First-principles data

crystal & case & theory & remark & result \\
\hline
pristine TiN(100) & reaction C5H9O2* → C4H9* + CO2 at a full inhibitor layer of pivalic acid (bound by tBuCOOH → C5H9O2* + ½ H2; 3.9 per nm²), 1.78 nm² supercell & transition-state theory on optB88-vdW//r2SCAN+rVV10 & r2SCAN+rVV10 missed its lab check on layers' densities and losses; faster ways of decomposing weren't searched; from a constrained structure, not a true saddle; its electronic state is in doubt; the loss may only thin the layer; the path was followed in a higher electronic state; the saddle may be that of another motion; with estimated vibrations & log10(r$_{net}$ / s⁻¹) per site at 150 °C, competing reactions neglected -24.2; log10(r$_{net}$ / s⁻¹) per site at 250 °C, competing reactions neglected -17.0; log10(r$_{net}$ / s⁻¹) per site at 350 °C, competing reactions neglected -12.2; log10(r$_{net}$ / s⁻¹) per site at 450 °C, competing reactions neglected -8.6 \\
Cu(100) with 0.5 ML Cl in fourfold hollows, c(2×2) & reaction RuO4 → RuO3* + O*, supercell area 1.01 nm², p$_{gas}$ = 10 Pa & transition-state theory on optB88-vdW//r2SCAN+rVV10 & r2SCAN+rVV10 missed its lab check on sticking probabilities; a higher saddle may lie on the way; other bonds change too; the saddle may be that of another motion; with estimated vibrations & lg(k/s⁻¹) for the reaction starting from the adsorbed state, 250 °C 3.8 \\
amorphous HfO$_2$ with 6.7 OH/nm² & (cyclopentadienyl)tris(dimethylamido)hafnium adsorbed on a full inhibitor layer of 1,2,4-triazole (bound by triazole + OH* → C2H2N3* + H2O; 4.2 per nm²), 1.19 nm² supercell & r2SCAN+rVV10 & not checked against measurements; one patch of a glass that a learned potential made & molecular adsorption energy (negative if bound) -1.00 eV \\
θ-TaN(0001), with a full layer of NH in the places of the next N & reaction N-H* + Ru(EtCp)2 → N-Ru(EtCp)* + EtCpH (Ru(EtCp)2 = bis(ethylcyclopentadienyl)ruthenium), 0.89 nm² cell & r2SCAN+rVV10 & - & bond distance of the new Ru-N bond in the final state 1.82 Å \\
clean W(110) & reaction [C5H4N]* + Ru(tmm)(CO)3 → [C5H4N]Ru(tmm)(CO)2* + CO (Ru(tmm)(CO)3 = tricarbonyl(trimethylenemethane)ruthenium) at a full inhibitor layer of pyridine (bound by pyridine → C5H4N* + ½ H2; 4.7 per nm²), less one molecule per cell,, supercell area 1.48 nm², p$_{gas}$ = 10 Pa & transition-state theory on optB88-vdW//r2SCAN+rVV10 & not checked against measurements; a structure isn't fully relaxed; an upper limit; from a constrained structure, not a true saddle; the true top may be higher; with estimated vibrations & lg(k/s⁻¹) for the reaction starting from the adsorbed state, 250 °C -0.4 \\
clean Co(0001) & reaction [C5H14NSi]* + CoCp(CO)2 → C5H5* + [C5H14NSi]Co(CO)2* (CoCp(CO)2 = dicarbonyl(cyclopentadienyl)cobalt) at a full inhibitor layer of (dimethylamino)trimethylsilane (bound by SiMe3(NMe2) → SiC5H14N* + ½ H2; 2.0 per nm²), less one molecule per cell,, 1.47 nm² supercell & r2SCAN+rVV10 & not checked against measurements & ΔE$_r$ for forming the adsorbed products from the non-interacting reactants -2.12 eV \\
wurtzite CoO(0001) with 5.7 bridging OH per nm² (a model of cobalt's native oxide), carrying the product of Ru(tmm)(CO)3 → C7H5O3Ru* + H* (by C-H scission, and then H2O leaves to the gas, taking the surface's OH with it) & H2 adsorbed, 1.40 nm² supercell & transition-state theory on r2SCAN+rVV10 & not checked against measurements; the precursor's own reaction is doubtful & activation energy of non-dissociative desorption at 250 °C (Arrhenius) 0.20 eV; log10(A$_{des}$ / s⁻¹) for molecular desorption at 250 °C 13.1; log10 of the rate coefficient for molecular desorption in s⁻¹ at 150 °C 10.7; log10 of the rate coefficient for molecular desorption in s⁻¹ at 250 °C 11.2; log10 of the rate coefficient for molecular desorption in s⁻¹ at 350 °C 11.5; log10 of the rate coefficient for molecular desorption in s⁻¹ at 450 °C 11.7 \\
a-Si$_3$N$_4$ with 4.3 NH$_2$/nm² and 4.3 NH/nm² & reaction N-H* + Ru(tmm)(CO)3 → N-Ru(CO)3(tmm·H)* (Ru(tmm)(CO)3 = tricarbonyl(trimethylenemethane)ruthenium) at a full inhibitor layer of 1,2-ethanedithiol (bound by ethanedithiol + NH2* → C2H5S2* + NH3; 3.4 per nm²), 1.16 nm² supercell & optB88-vdW//r2SCAN+rVV10 & not checked against measurements; its edge-sharing tetrahedra may be unusually reactive; one patch of a glass that a learned potential made; the reference layer relaxed to a lower form; the slab has a lower form & ΔE$_r$ for forming the adsorbed products from the non-interacting reactants 1.16 eV \\
clean Ru(0001) & reaction C9H22NO3Si* → C9H21NO3Si + H* at a full inhibitor layer of (3-aminopropyl)triethoxysilane (bound by APTES → SiC9H22NO3* + ½ H2; 1.3 per nm²), 1.57 nm² supercell & rev-vdW-DF2//r2SCAN+rVV10 & r2SCAN+rVV10 missed its lab check on layers' densities and losses & E$_a$ 0.49 eV; energy of reaction to the adsorbed products -0.32 eV; E$_{rxn}$, separated final state 2.78 eV; desorption energy of the gaseous by-product 3.09 eV \\
amorphous SiO$_2$ with 4.1 OH/nm² & reaction O-H* + HfCl4 → O-HfCl3* + HCl at a full inhibitor layer of octylphosphonic acid (bound by OctPO3H2 + OH* → PC8H18O3* + H2O; 4.1 per nm²), less one molecule per cell,, 1.45 nm² supercell & ωB97M-V//r2SCAN+rVV10 & not checked against measurements; one patch of a glass that a learned potential made; the reference layer relaxed to a lower form; the slab has a lower form & ΔE$_r$ for forming the adsorbed products from the non-interacting reactants -1.42 eV; energy of the separated products relative to the separated reactants -1.33 eV \\
hydroxylated hexagonal La2O3(0001), with 10.0 OH per nm² & reaction MoCl5 → MoCl4* + Cl* at a full inhibitor layer of butanethiol (bound by BuSH + OH* → C4H9S* + H2O; 5.8 per nm²), 1.20 nm² cell & r2SCAN+rVV10 & not checked against measurements; a structure isn't fully relaxed; a surface atom is drawn up, over an unknown barrier; from a constrained structure, not a true saddle; the slab has a lower form; the surface has many forms, and lower ones may exist & TS energy relative to separated reactants 3.12 eV; ΔE‡ (from the adsorbed state) 3.66 eV; increase in TS energy caused by the inhibitor, relative to the uninhibited surface, each at its best site 7.32 eV \\
amorphous Ta$_2$O$_5$ with 4.7 OH per nm², functionalized through O-H* + Ru(cymene)(chd) → O-Ru(cymene)(chd·H)*, chd = cyclohexadiene & reaction Ru(cymene)(chd·H)* + H2 → RuH(cymene)(chd·H)* + H* (with that H on an atom that held the fragment), 1.27 nm² supercell & optB88-vdW//r2SCAN+rVV10 & not checked against measurements; a lower path may exist; one patch of a glass that a learned potential made; the slab has a lower form & ΔE‡ (from the adsorbed state) 1.04 eV; TS energy relative to separated reactants 0.89 eV \\
clean Mo(110) & reaction Mo(CO)6 → Mo(CO)6* (between the inhibitors) at a full inhibitor layer of iodoethane (bound by EtI → C2H5* + I*; 2.6 per nm²), less one molecule per cell,, 1.54 nm² supercell & optB88-vdW//r2SCAN+rVV10 & not checked against measurements; the inhibitors move aside, over an unknown barrier; the top is only an upper limit; the top may be a constrained point on the way into the layer & TS energy relative to separated reactants -1.16 eV \\
hydroxylated m-ZrO$_2$($\bar{1}$11) with 4.5 bridging OH/nm² & reaction O-H* + Mo(cht)(CO)3 → O-Mo(CO)3(cht·H)* (Mo(cht)(CO)3 = tricarbonyl(cycloheptatriene)molybdenum), supercell area 1.33 nm², p$_{gas}$ = 10 Pa & transition-state theory on HSE06-D3(BJ)//r2SCAN+rVV10 & r2SCAN+rVV10 missed its lab check on sticking probabilities; a lower, reacted state exists & log10(k$_{rev}$/s⁻¹) at 250 °C 9.8 \\
amorphous Al2O3 with 7.2 OH per nm² & MoCl5 adsorbed on a full inhibitor layer of trimethoxy(phenyl)silane (bound by SiPh(OMe)3 + H* → SiC8H11O2* + CH4O; 1.8 per nm²), 1.11 nm² cell & optB88-vdW//r2SCAN+rVV10 & not checked against measurements; one patch of a glass that a learned potential made; the slab has a lower form & molecular adsorption energy (negative if bound) -1.09 eV \\
dimerized Ge(100)-(2×1) surface saturated with one H atom per dimer atom & reaction MoCl5 → MoCl4* + Cl*, 1.28 nm² supercell & optB88-vdW//r2SCAN+rVV10 & r2SCAN+rVV10 missed its lab check on barriers; a lower path may exist & TS energy relative to separated reactants 0.00 eV \\